## amorphous Ga-Zn oxide (Ga:Zn = 1:1), Ga atom (with a share of the trapped electrons; neighbours O at 1.89, 1.89 and 1.95 Å; nearest metal Ga at 2.64 Å; 1.67 Å from the defect) at an O vacancy (charge 0; the missing O was bonded to 3 Ga; nearest metals Ga at 1.6 Å, Ga at 1.7 Å, Ga at 2.4 Å, Zn at 3.0 Å and Zn at 3.4 Å)
HSE06 ΔSCF on r2SCAN geometries results
remark: not checked against measurements; a learned potential made the glass
ΔBE(Ga 2p) relative to the Ga mean in the defect-free film: -0.26 eV

## In-Ga-Zn oxide (amorphous, 1:1:2 metal atomic ratio), O atom (bonded to 1 Ga and 2 Zn; to 1 Ga and 3 Zn without the defect; 1.80 Å from the defect) at an O vacancy holding two H (charge +2; as one H on metal and a hydroxyl; the missing O was bonded to 2 In and 2 Zn; nearest metals Zn at 1.9 Å, In at 2.2 Å, In at 2.5 Å, Zn at 2.6 Å and Ga at 3.3 Å)
r²SCAN results
remark: not checked against measurements; a learned potential made the glass; without the cell's charged background, about 0.2 eV higher per unit of positive charge; with the core hole its sign may differ
O 1s XPS binding energy shift (initial-state approximation) referenced to the mean of all O sites in the defect-free film: 0.49 eV
ΔEB(O 1s, initial state) with respect to the same site in the defect-free cell: 0.03 eV

## gaseous Fe(C4H6)(CO), name: (butadiene)(carbonyl)iron
G0W0@ωB97X-D3(BJ)//ωB97X-D3(BJ) results
remark: not checked against measurements; spin-contaminated
IE of occupied level 19, numbered from the top with degenerate levels merged: 15.4 eV
IE of occupied level 20, numbered from the top with degenerate levels merged: 16.8 eV
IE of occupied level 21, numbered from the top with degenerate levels merged: 17.7 eV
IE of occupied level 22, numbered from the top with degenerate levels merged: 18.5 eV
IE of occupied level 23, numbered from the top with degenerate levels merged: 20.6 eV
IE of occupied level 24, numbered from the top with degenerate levels merged: 23.0 eV

## reaction cyclo[CCHCHCHCH]* → cyclo[CCCHCHCH]* + H* on Mo/N-terminated β-Mo2N(001)
r2SCAN+rVV10//rev-vdW-DF2 results
remark: the same calculation in rev-vdW-DF2 missed its lab check
activation barrier relative to the adsorbed reactant: 0.59 eV

## P21/c HfO2 with 3.12% of the cations replaced by La and 3.12% by V, zero external stress, random alloy modelled by one Hf30LaVO64 SQS
r2SCAN+rVV10 results
mean Z* of La: 4.32 e
mean Z* of Hf: 5.17 e
mean Z* of V: 5.39 e
mean Z* of O: -2.58 e

## bare Mo(110), band of the rock of CH3 bonded to three Mo (mixed with the symmetric Mo-C stretch of CH3 bonded to three Mo; the lower in wavenumber of 2 such; one mode per cell) at the reacting site after the step GaMe3 → GaMe2* + Me*, 1.1 nm² cell
r2SCAN+rVV10 results
remark: such values missed their lab check in r2SCAN+rVV10; the product may have lower forms
harmonic normal-mode frequency: 360 cm-1
harmonic frequency of the deuterated isotopologue (D replacing H): 271 cm-1

## amorphous oxide of Ga and Zn in the atomic ratio 5:1, O atom (bonded to 3 Ga and 1 Zn; 3.72 Å from the defect) at an O vacancy (charge +2; the missing O was bonded to 3 Ga; nearest metals Ga at 1.7 Å, Ga at 2.4 Å, Ga at 2.7 Å, Ga at 2.9 Å and Ga at 3.2 Å)
LAK on r2SCAN geometries results
remark: such values missed their lab check; a learned potential made the glass
C_Q (e²qQ/h) of ¹⁷O: 2.56 MHz

## monoclinic hafnium oxide, Ca atom occupying a Hf lattice site complexed with a N atom occupying an O lattice site, charge -2, spin 1/2, on the O site with 4 Hf at a mean 2.20 Å, about C1 symmetry, nucleus: O with 4 Hf at 2.11 to 2.30 Å, 2.6 Å from the atom with the most spin
DD-PBE0 on HSE06 geometries results
remark: the sign means little, as η is near 1
nuclear quadrupole coupling constant of ¹⁷O: -0.77 MHz

## Rh(CH2CHCHCH2)Cp adsorbed on Rh(111) precovered with 5.7 NH per nm², surface cell area 1.57 nm²
optB88-vdW//rev-vdW-DF2 results
remark: the same calculation in rev-vdW-DF2 missed its lab check on clean surfaces
formation energy (against Rh(CH2CHCHCH2)Cp(g)): -1.05 eV
E_ads − E_ads(clean surface), positive if weaker: 1.75 eV

## isolated Ge adatom on Cl-passivated Si(111) with one Cl per top-layer Si atom
rev-vdW-DF2 results
remark: the same calculation in r2SCAN+rVV10 missed its lab check on barriers; the adatom is metastable, as it's lower once it enters or rearranges the surface; it may sink or react before it hops
hopping diffusion barrier E_hop along the lowest-barrier direction: 0.626 eV

## In_4 on clean GaAs(110), unreacted adsorbed state
GGA-PBEsol results
remark: the same calculation in r2SCAN+rVV10 missed its lab check; the flat form isn't level
relative energy of the upright or heaped isomer with respect to the flat-lying isomer: 0.96 eV

## In-Ga-Zn oxide (amorphous, 2:1:3 metal atomic ratio), 24 In atoms, no defects, quench #5
r²SCAN results
remark: such values missed their lab check, which had only other elements; a learned potential made the glass
absolute indium-115 quadrupolar coupling C_Q averaged over all indium atoms: 187 MHz
mean absolute value of C_Q (e²qQ/h) for ¹¹⁵In in the 10 InO5 polyhedra: 209 MHz
mean absolute value of C_Q (e²qQ/h) for ¹¹⁵In in the 12 InO6 polyhedra: 160 MHz

## magnesium-doped HfO2 in the polar Pca2_1 phase, Mg on 6.25% of cation sites with compensating V_O on 3.12% of O sites, (111) film with εxx = εyy = +2% in the film plane, one Hf30Mg2O62 SQS supercell, homogeneous reversal, former spacer layers carrying the polarization afterwards and former polar layers acting as spacers
GGA-PBEsol results
remark: the same calculation in r2SCAN+rVV10 missed its lab check; another path to the same state is lower; real films switch at far lower fields
intrinsic coercive field from the maximum slope of the switching path, forward: 15.9 MV/cm
intrinsic coercive field for backward switching, from the steepest slope of the energy path: 10.7 MV/cm

## amorphous In2O3, In atom (with a share of the trapped electrons; neighbours O at 2.16, 2.18, 2.19, 2.25 and 2.53 Å; nearest metal In at 2.85 Å; 3.92 Å from the defect) at interstitial H (charge -1; as a hydroxyl; nearest metals In at 2.6 Å, In at 2.7 Å, In at 2.8 Å, In at 3.5 Å and In at 3.6 Å)
r²SCAN results
remark: not checked against measurements; a learned potential made the glass; the structure isn't a minimum in HSE06; it may ionize in a larger cell; metals trap two of the electrons, and in HSE06 such forms are almost never as stable as charge +1; includes a lasting rearrangement of the glass; without the cell's charged background, about 0.2 eV higher per unit of positive charge; with the core hole its sign may differ
In 1s XPS binding energy shift (initial-state approximation) referenced to the mean of all In sites in the defect-free film: 0.49 eV
ΔEB(In 1s, initial state) with respect to the same site in the defect-free cell: 0.50 eV

## AlAs (aluminum arsenide) [F-43m, No. 216], As primary knock-on atom (PKA), PKA coordinated by 4 Al, 144-atom supercell, 0 K, recoil direction [-0.2 -1 -0.57], 29° from the direction to a bonded neighbor, impact parameter 1.2 Å with the Al atom 2.1 Å ahead, single trajectory, PKA energy 29.7 eV
r2SCAN molecular dynamics results
PKA kinetic energy at t = 675.39 fs: 0.49 eV

## Ti_3 on clean Ge(100)-p(2×2) with buckled dimers, most stable isomer identified, with any surface reaction
rev-vdW-DF2 results
remark: the same calculation in r2SCAN+rVV10 missed its lab check; an atom lies within the surface; includes the cost of raising sunken adatoms to the surface; it reacts with the surface, and a lower structure may well be missing
−E_form per atom of the adsorbed cluster, relative to isolated adatoms (positive = stable): -0.26 eV

## In0.5Ga0.5As(110) surface carrying 2.7 adsorbed chlorine atoms per nm², with no adsorbates beforehand, reaction 1/2 Cl2(g) → Cl(surface), 1.46 nm² surface cell
RPBE//r2SCAN+rVV10 results
remark: r2SCAN+rVV10 missed its lab check on metals; a rebuilt layer, which a real surface needn't reach; the alloy is an ordered stand-in
mean ΔE_rxn from zero up to this coverage: -1.57 eV
coverage-averaged reaction energy, 1.4 nm⁻² → this coverage: -1.65 eV

## Ru(0001) surface with a 1/4 ML p(2×2) oxygen adlayer in hcp hollow sites, F atom (in F5W; bonded to W; F-W 1.87 Å) of the adsorbed product of the step WF6 → WF5* + F*, at a coverage of 0.99/nm²
r2SCAN on r2SCAN+rVV10 geometries results
remark: the product may have lower forms
Bader effective charge of fluorine in the ground state: -0.61 e
final-state partial charge on F from Bader analysis, including the charge of the core hole: 0.04 e
Bader electron gain ΔN of the adsorbate in response to core ionization (overestimates the transferred charge): 0.76

## bare hexagonal La2O3(0001), ordered monolayer of the alcohol C4H10O (R-OH → RO* + H*, R = butyl, H* on a surface anion)
optB88-vdW on rev-vdW-DF2 geometries results
remark: this kind of calculation missed its lab check; at one density or more, includes a rearrangement of the surface
packing density with the lowest energy per molecule among 2.99, 3.74 and 4.99: 3.74 molecules/nm²

## amorphous oxide of In and Ga in the atomic ratio 2:1, O atom (bonded to 2 In and 1 Ga at 1.80 to 2.11 Å), no defects, quench #6
r²SCAN results
remark: such values missed their lab check; a learned potential made the glass
C_Q (e²qQ/h) of ¹⁷O: 5.67 MHz
ηQ: 0.38

## amorphous oxide of In and Zn in the atomic ratio 1:1, O atom (neighbours Zn at 1.93 Å (which has 4 O), Zn at 2.04 Å (4 O), In at 2.21 Å (5 O), In at 2.47 Å (6 O); 2.46 Å from the defect) at an O vacancy (charge 0; the missing O was bonded to 2 In and 2 Zn; nearest metals Zn at 1.7 Å, In at 1.8 Å, In at 2.1 Å, Zn at 2.3 Å and Zn at 3.0 Å), 1 eV broadening, energies calibrated against the measured ZnO peak
r2SCAN with half a core hole results
remark: not checked against measurements; a learned potential made the glass
σ_peak (O K-edge absorption, 1st of 3 peaks): 1.12 Mb
X-ray absorption cross-section σ at the 2nd of 3 O K-edge peaks: 1.08 Mb
peak absorption cross section σ_peak at the oxygen K edge (3rd peak out of 3): 0.78 Mb

## β-PbF2(111), ligand transfer F* + SiCl2(CH3)2 → Cl* + SiFCl(CH3)2, which hands Cl to a top Pb atom (originally bonded to 7 F), 1.35 nm² cell
transition-state theory on r2SCAN+rVV10 results
remark: this method missed its lab check on barriers; a barrierless path may exist; a lower path may exist
log10 of the reaction rate per free site (s⁻¹) from the gas at 1 Torr and 150 °C: 2.7
log10 of the reaction rate per free site (s⁻¹) from the gas at 1 Torr and 250 °C: 2.3
log10 of the reaction rate per free site (s⁻¹) from the gas at 1 Torr and 350 °C: 2.0
lg k from the beginning of the path, k in s⁻¹, at 150 °C: 9.2
lg k from the beginning of the path, k in s⁻¹, at 250 °C: 9.7
lg k from the beginning of the path, k in s⁻¹, at 350 °C: 10.0

## Ag diffusion along the coincidence interface of Cu(111) with Ti(0001), 4:3 surface unit cells, twist angle 30°, in-plane strain in Ti of -0.6% and -0.6%
r²SCAN results
remark: this method missed its lab check; an idealized interface
Em of the substitutional Ag–Cu vacancy pair along [-101]: 0.83 eV
Em of the substitutional Ag–Cu vacancy pair along [1-21]: 0.83 eV

## NiCp(NO) adsorbed on Si-terminated NiSi2(111) precovered with 2.6 N(CH3)2 per nm², 1.15 nm² cell
rev-vdW-DF2 results
smallest bond length between Ni of the adsorbate and Si of the surface: 2.23 Å
smallest bond length between N of the adsorbate and Si of the surface: 1.83 Å
smallest bond length between N of the adsorbate and Ni of the surface: 2.01 Å
smallest bond length between O of the adsorbate and Si of the surface: 1.74 Å
largest Ni-C bond length inside the adsorbate: 2.17 Å
maximum C-C bond length within the adsorbate: 1.44 Å